LaZnAl in Imm2 by r2SCAN -> elastic constant (C11) 123 GPa, elastic constant (C12) 31.1 GPa, elastic constant (C13) 27.7 GPa, elastic constant (C22) 114 GPa, elastic constant (C23) 43.0 GPa, elastic constant (C33) 77.6 GPa
CuTaO$_3$F in P$\bar{1}$ by r2SCAN -> elastic constant (C45) -15.4 GPa, elastic constant (C46) -0.4 GPa, elastic constant (C56) -1.7 GPa
Sc$_3$ZrSn$_2$N$_2$ in P3m1 by r2SCAN -> elastic constant (C11) 221 GPa, elastic constant (C12) 54.4 GPa, elastic constant (C13) 83.9 GPa, elastic constant (C33) 224 GPa, elastic constant (C44) 79.6 GPa, elastic constant (C14) -0.6 GPa
AgCuFeF6 in C2/c by r²SCAN+U -> elastic constant (C46) -4.3 GPa
Ti8V2Fe in C2/m by r2SCAN -> elastic constant (C44) 53.2 GPa, elastic constant (C55) 29.8 GPa, elastic constant (C66) 53.2 GPa, elastic constant (C15) -5.5 GPa, elastic constant (C25) 1.0 GPa, elastic constant (C35) 3.9 GPa
Sr2CoScO5 in P21 by r²SCAN+U -> elastic constant (C44) 57.8 GPa, elastic constant (C55) 62.2 GPa, elastic constant (C66) 45.9 GPa, elastic constant (C15) -1.8 GPa, elastic constant (C25) -0.4 GPa, elastic constant (C35) -2.9 GPa
Ba$_2$Ca$_3$Si$_7$ in P$\bar{6}$2m by r2SCAN -> elastic constant (C11) 100 GPa, elastic constant (C12) 33.8 GPa, elastic constant (C13) 27.5 GPa, elastic constant (C33) 116 GPa, elastic constant (C44) 39.8 GPa
Zn$_3$Ta$_2$O$_8$ in C2/c by r2SCAN -> elastic constant (C11) 240 GPa, elastic constant (C12) 120 GPa, elastic constant (C13) 109 GPa, elastic constant (C22) 169 GPa, elastic constant (C23) 106 GPa, elastic constant (C33) 155 GPa